Simulation summary

Task: estimate the r2SCAN+rVV10 result for KNaZrSe3 in C2/c, No. 15.
Answer: formation energy per atom -1.51 eV/atom

Q: What does r2SCAN+rVV10 give for C13H8BrNOS in P21, No. 4?
A: The formation energy per atom is 0.02 eV/atom.

Q: What does r2SCAN+rVV10 give for C12H14N4O3 in P-1, No. 2?
A: The formation energy per atom is -0.18 eV/atom.

Task: estimate the r2SCAN result for LaRuGa in Pnma, No. 62.
Answer: formation energy per atom -0.50 eV/atom

Task: estimate the r2SCAN result for AcCuGa6 in P4/mmm.
Answer: formation energy per atom -0.41 eV/atom

Task: estimate the r2SCAN result for SrLa2Rh in P63/mmc, No. 194.
Answer: formation energy per atom -0.44 eV/atom

Task: estimate the r2SCAN result for Pt3Ag2 in I4/mmm.
Answer: formation energy per atom -0.01 eV/atom

Task: estimate the r2SCAN result for Ba2B12H12 in Fm-3, No. 202.
Answer: formation energy per atom -0.32 eV/atom

Task: estimate the r2SCAN+rVV10 result for C13H21ClO4 in P-1, No. 2.
Answer: formation energy per atom -0.34 eV/atom

Task: estimate the r2SCAN result for Lu3Tl5 in Cmcm, No. 63.
Answer: formation energy per atom -0.25 eV/atom

Task: estimate the r2SCAN result for HfAg2Zn in Fm-3m, No. 225.
Answer: formation energy per atom -0.01 eV/atom

Q: What does r2SCAN+rVV10 give for Ag2BiAuCl6 in P1, No. 1?
A: The formation energy per atom is -0.78 eV/atom.

Q: What does r2SCAN+U give for CuGaCrO4 in P4122, No. 91?
A: The formation energy per atom is -1.83 eV/atom.

Q: What does r2SCAN+rVV10 give for CsNaPtAs2 in Cmcm?
A: The formation energy per atom is -0.60 eV/atom.

Q: What does r2SCAN give for TlCdZrF7 in Cmcm?
A: The formation energy per atom is -3.19 eV/atom.

Q: What does r2SCAN give for Na2AcIO6 in P21/c, No. 14?
A: The formation energy per atom is -1.78 eV/atom.

Q: What does r2SCAN give for Hf2GaAs3 in P-4m2, No. 115?
A: The formation energy per atom is -0.80 eV/atom.

Task: estimate the r2SCAN result for CaPd4Bi in F-43m, No. 216.
Answer: formation energy per atom -0.42 eV/atom

Q: What does r2SCAN give for NaCeOsH6 in F-43m, No. 216?
A: The formation energy per atom is -0.56 eV/atom.

Q: What does r2SCAN+rVV10 give for Cs2HgCl in Cmcm, No. 63?
A: The formation energy per atom is -1.24 eV/atom.

Task: estimate the r2SCAN+rVV10 result for C8H12BClN4Se2Zn in P-1.
Answer: formation energy per atom -0.17 eV/atom

Task: estimate the r2SCAN result for LaCuSn2 in Cmcm, No. 63.
Answer: formation energy per atom -0.60 eV/atom

Q: What does r2SCAN give for Mg4RhIn3 in P4/mmm, No. 123?
A: The formation energy per atom is -0.25 eV/atom.

Task: estimate the r2SCAN result for Hf2Pt9Zn in P4/mmm, No. 123.
Answer: formation energy per atom -0.92 eV/atom